Calculated properties

CaScZn4 [F-43m, cubic]; r2SCAN+D3(BJ)-ATM+SOC; electronic density of states near the Fermi level (within about 0.4 eV) 0.472 states/eV per atom
MgSc3Ni8 [Cm], Pd substituting for Ni (site 1 of 4), 1 in 24; r2SCAN; electronic density of states near the Fermi level (within about 0.4 eV) 0.796 states/eV per atom
La5CoAu2 [Pbam, orthorhombic]; r2SCAN+rVV10; electronic density of states near the Fermi level (within about 0.4 eV) 0.971 states/eV per atom
MgRu2Ge2 [P4/mbm, tetragonal]; r2SCAN; electronic density of states near the Fermi level (within about 0.4 eV) 0.355 states/eV per atom
TaNbCN [P3m1], P substituting for C, 1 in 9; r2SCAN; electronic density of states near the Fermi level (within about 0.4 eV) 0.493 states/eV per atom
Pt2Ni6Ge3Si5 [Pm], neutral B interstitial, 32-atom cell; SG4; electronic density of states near the Fermi level (within about 0.4 eV) 0.332 states/eV per atom
FeCo3Ni3 [P6_3/m, hexagonal]; HSE06; electronic density of states near the Fermi level (within about 0.4 eV) 0.439 states/eV per atom; spin polarization near EF -50.06 %; largest on-site spin moment 3.267 μ_B
Zr3Ti3GaSb2 [P-62m, hexagonal], Ti-site Hf, 11.1% Hf doping; r2SCAN; electronic density of states near the Fermi level (within about 0.4 eV) 0.500 states/eV per atom
Cu2Sb2S5, Sb-site Ti in a sheet, site fraction 1/8; HISS+SOC (remark: doubtful: the cells may differ in a second way, such as a distortion that only some of them made, so their differences needn't come from the stated change); electronic density of states near the Fermi level (within about 0.4 eV) 0.335 states/eV per atom
LuScNi2Ga4 [Amm2, orthorhombic]; PBEsol; electronic density of states near the Fermi level (within about 0.4 eV) 0.410 states/eV per atom; VRH shear modulus G 66.38 GPa; modulus of elasticity (Hill average) 167.4 GPa; highest phonon frequency at q = 0 for the cell used in the calculation 251.7 cm⁻¹; enthalpy of mixing ΔH_mix from the Cmcm end members ScNiGa2 and LuNiGa2 2.657 meV per atom; Poisson's ratio νH in the Hill approximation 0.261
Mn3Ni [I4/mmm, tetragonal]; PBEsol (remark: doubtful); electronic density of states near the Fermi level (within about 0.4 eV) 1.149 states/eV per atom; spin polarization near EF 24.17 %; largest on-site spin moment 1.405 μ_B
Rh3Ga4 [R-3m, rhombohedral], Rh-site Ir (14-fold site), site fraction 1/12; PBEsol; electronic density of states near the Fermi level (within about 0.4 eV) 0.438 states/eV per atom
TaV3Ga2C2 [P3m1, trigonal], vanadium-site Fe (site 1 of 3), 16.7% Fe doping; r2SCAN; electronic density of states near the Fermi level (within about 0.4 eV) 0.480 states/eV per atom; spin polarization near EF -13.36 %; largest on-site spin moment 2.046 μ_B
GaAl3N2As2 [Pm, monoclinic], neutral antisite Al on the Ga sublattice, 32 atoms/cell; LDA; electronic density of states near the Fermi level (within about 0.4 eV) 0.051 states/eV per atom
CoNi7 [P-6m2], Cu substituting for Ni (site 1 of 3), 1 in 21; HSE06; electronic density of states near the Fermi level (within about 0.4 eV) 0.311 states/eV per atom; spin polarization near EF -38.92 %; net spin magnetization integrated over the cell 21.57 μ_B; largest on-site spin moment 2.248 μ_B
VIr7 [Fm-3m]; r2SCAN+D3(BJ); electronic density of states near the Fermi level (within about 0.4 eV) 0.746 states/eV per atom
YSc2ZrSb2 [I4mm, tetragonal], neutral Y vacancy, 30 atoms/cell; r2SCAN; electronic density of states near the Fermi level (within about 0.4 eV) 1.012 states/eV per atom
Ni2AuCuSn4 [P-3m1], Bi substituting for Sn (next to 3 Cu and 3 Ni), 1 in 16; r2SCAN; electronic density of states near the Fermi level (within about 0.4 eV) 0.422 states/eV per atom
Hf2PdSi2 [C2/m, monoclinic], Si-site Ge (next to 5 Hf, 3 Pd and 1 Si), site fraction 1/12; BEEF-vdW; electronic density of states near the Fermi level (within about 0.4 eV) 0.416 states/eV per atom
SmC3O6H3 [R3m]; r2SCAN; electronic density of states near the Fermi level (within about 0.4 eV) 0.265 states/eV per atom; spin polarization near EF 99.77 %; largest on-site spin moment 4.856 μ_B
RuAl5 [I4/mcm, tetragonal], Al-site Si (2-fold site), 2.5% Si doping; PBEsol; electronic density of states near the Fermi level (within about 0.4 eV) 0.438 states/eV per atom
Ta [Im-3m]; LDA; electronic density of states near the Fermi level (within about 0.4 eV) 1.378 states/eV per atom
Ca2PtZn3Ga4 [P-4m2, tetragonal], neutral antisite Ga on the Ca sublattice, 30 atoms/cell; BLYP; electronic density of states near the Fermi level (within about 0.4 eV) 0.420 states/eV per atom
NbCo2Te3 [P21/m], neutral Co interstitial, 24-atom cell; HSE06; electronic density of states near the Fermi level (within about 0.4 eV) 0.164 states/eV per atom; spin polarization near EF -22.38 %; net spin magnetization integrated over the cell 12.64 μ_B; largest on-site spin moment 1.992 μ_B
BaPd4Bi2 [P42/mnm], Sb substituting for Bi, 1 in 8; r2SCAN+SOC; electronic density of states near the Fermi level (within about 0.4 eV) 0.535 states/eV per atom
In4Ga2As3Sb3 [Pm, monoclinic], neutral Sb vacancy (next to 2 Ga and 2 In), 24 atoms/cell; HSE06; electronic density of states near the Fermi level (within about 0.4 eV) 0.159 states/eV per atom
Pt9Cu2Ga [P4/mmm, tetragonal], neutral Pt vacancy (site 1 of 4), 48 atoms/cell; optPBE-vdW; electronic density of states near the Fermi level (within about 0.4 eV) 0.811 states/eV per atom
Au2Ag [Fddd], In substituting for Ag, 1 in 8; HISS; electronic density of states near the Fermi level (within about 0.4 eV) 0.220 states/eV per atom
Ba4RhAu [P4/mmm]; PBEsol; electronic density of states near the Fermi level (within about 0.4 eV) 0.673 states/eV per atom
NbRh3 [Pm-3m]; LDA (remark: doubtful: the average over energy may be far from the value at the Fermi level itself, and can even change the other way); electronic density of states near the Fermi level (within about 0.4 eV) 0.592 states/eV per atom
Co2PdNi [P-6m2], Ga substituting for Ni, 25% Ga; AM05; electronic density of states near the Fermi level (within about 0.4 eV) 1.086 states/eV per atom; spin polarization near EF -61.55 %; net spin magnetization integrated over the cell 16.75 μ_B; largest on-site spin moment 1.802 μ_B
Hf3Co4Ge4 [C2/m, monoclinic], Hf-site W (6-fold site), site fraction 1/9; SG4; electronic density of states near the Fermi level (within about 0.4 eV) 0.679 states/eV per atom